Simulation summary

[DFT-LDA] mercuric phosphide (Hg3P2) [Pn-3m, no. 224]: softest optical mode frequency at q = 0 (negative if unstable) = -50.93 1/cm
[DFT (PBEsol)] Al4Sb3As [P-43m]: softest optical mode frequency at q = 0 (negative if unstable) = 64.31 1/cm
[PET-MAD-S 1.6 (machine-learned potential)] N2 Sc1 Ti1 [Pmmn, no. 59]: softest optical mode frequency at q = 0 (negative if unstable) = 214.0 1/cm
[MACE-MPA-0 (machine-learned potential)] Ag1 Cu1 Ir1 Mo1 [P3m1, no. 156]: softest optical mode frequency at q = 0 (negative if unstable) = 48.47 1/cm
[MACE-MPA-0+D3(BJ) (machine-learned potential)] ordered Rb0.5Li0.5TaO3 [Fm-3m, no. 225]: softest optical mode frequency at q = 0 (negative if unstable) = -232.2 1/cm
[SevenNet-0 (machine-learned potential)] yttrium orthotantalate (YTaO4) [P21/c, no. 14]: softest optical mode frequency at q = 0 (negative if unstable) = 50.68 1/cm
[MACE-MPA-0 (machine-learned potential)] Cu2 In1 O4 Sc1 [P-3m1, no. 164], at the lattice parameters of Cu2InAlO4: softest optical mode frequency at q = 0 (negative if unstable) = 26.15 1/cm
[DFT (PBEsol)] rock-salt scandium monosulphide, under biaxial strain of +1.5% in the (110) plane, other dimensions fixed: softest optical mode frequency at q = 0 (negative if unstable) = 295.4 1/cm
[DFT (PBEsol)] ordered Ga0.5Al0.5P0.5Sb0.5 [Pmm2, no. 25]: softest optical mode frequency at q = 0 (negative if unstable) = 71.74 1/cm
[rigid-ion Morse (force field)] Mg2 O6 Sn1 Ti1 [P4/mmm, no. 123]: softest optical mode frequency at q = 0 (negative if unstable) = -178.6 1/cm
[PET-MAD-S 1.6 (machine-learned potential)] TaVS5 [I4mm]: softest optical mode frequency at q = 0 (negative if unstable) = -89.77 1/cm
[PET-OMat-S (machine-learned potential)] C5 Ge3 Pb1 Si7 [Pm, no. 6] (remark: doubtful: the cell isn't fully relaxed): softest optical mode frequency at q = 0 (negative if unstable) = -117.9 1/cm
[r2SCAN meta-GGA] GaP [R-3m], -1% biaxial strain in the (11-20) plane: softest optical mode frequency at q = 0 (negative if unstable) = 74.04 1/cm, orientationally averaged electronic relative permittivity ε_r,∞ = 10.88, isotropically averaged refractive index n(λ → ∞) = 3.298 [experiment: unstrained GaP (F-43m): electronic permittivity 9.2 (single crystal), refractive index 3.3 (300 K)]
[DFT (PBEsol)] δ-titanium(II) hydride: softest optical mode frequency at q = 0 (negative if unstable) = 1163 1/cm
[PBE+D3(BJ)] ordered W0.5Mo0.5Se2 [Pmmn, no. 59], -0.5% uniaxial deformation along [010]: softest optical mode frequency at q = 0 (negative if unstable) = 28.96 1/cm
[DFT (PBE)] Ag1 Ba2 In1 O4 [P4/mmm, no. 123] (remark: doubtful): softest optical mode frequency at q = 0 (negative if unstable) = 43.93 1/cm
[DFT (PBEsol)] B2 RuAl [Pm-3m], +2% biaxial strain in the (001) plane, other dimensions held: softest optical mode frequency at q = 0 (negative if unstable) = 295.4 1/cm
[PET-OMat-S (machine-learned potential)] ordered Mg0.75Zn0.25S [Pm-3m, no. 221], at the lattice parameters of Mg3ZnSe4: softest optical mode frequency at q = 0 (negative if unstable) = -111.8 1/cm
[DFT (PBE)] iron dibromide (FeBr2), 2D sheet: softest optical mode frequency at q = 0 (negative if unstable) = 93.48 1/cm
[PET-OMAD-S (machine-learned potential)] zinc silicon nitride (ZnSiN2) [P3m1, no. 156], under biaxial strain of +3.6% in the (0001) plane, other dimensions fixed: softest optical mode frequency at q = 0 (negative if unstable) = 166.6 1/cm
[DFT (PBEsol)] ordered Sc0.75Al0.25N [Cmmm, no. 65], -1% uniaxial deformation along [001]: softest optical mode frequency at q = 0 (negative if unstable) = 175.8 1/cm
[MACE-MPA-0 (machine-learned potential)] LaYAl2O6 [R32]: softest optical mode frequency at q = 0 (negative if unstable) = -76.38 1/cm
[DFT (PBE)] B1 Sc3 Sn1 [Pm-3m, no. 221], +2% uniaxial deformation along [111]: softest optical mode frequency at q = 0 (negative if unstable) = 113.6 1/cm
[PET-OMat-S (machine-learned potential)] EuGe2-type barium silicide: softest optical mode frequency at q = 0 (negative if unstable) = 134.5 1/cm
[SevenNet-l3i5 (machine-learned potential)] α-cobalt metal, (0001)-plane biaxial strain: -3%: softest optical mode frequency at q = 0 (negative if unstable) = 134.7 1/cm
[PET-OMat-S (machine-learned potential)] AuZn [Fd-3m], on the lattice of LiZn: softest optical mode frequency at q = 0 (negative if unstable) = 136.5 1/cm
[DFT (PBEsol)] ordered Hg0.5Cd0.5S0.5Te0.5 [P3m1, no. 156]: softest optical mode frequency at q = 0 (negative if unstable) = 23.37 1/cm
[SevenNet-l3i5 (machine-learned potential)] Ga1 In1 N3 Sc1 [P3m1, no. 156]: softest optical mode frequency at q = 0 (negative if unstable) = 55.31 1/cm
[DFT (PBEsol)] ordered MnS0.5Se0.5 [R-3m, no. 166], (0001)-plane biaxial strain: +4.5%: softest optical mode frequency at q = 0 (negative if unstable) = 83.97 1/cm
[DFT (PBE)] TaNbC2 [P-6m2], +1.6% biaxial strain in the (0001) plane: softest optical mode frequency at q = 0 (negative if unstable) = 197.5 1/cm
[rigid-ion Morse (force field)] ordered Sn0.25Si0.75O2 [Cmmm, no. 65]: softest optical mode frequency at q = 0 (negative if unstable) = -80.46 1/cm
[DFT-LDA] TaOs2Al [Fm-3m], on the lattice of VOs2Al: softest optical mode frequency at q = 0 (negative if unstable) = 204.3 1/cm